Formula, System, Functional, Shortest Ni-Cl distance [Å], Shortest Ni-C distance [Å]
gaseous NiCl2(C2H4)⁺, "doublet, rearranged, cation of: dichloro(ethylene)nickel", ωB97X-D3(BJ), 2.020, 1.955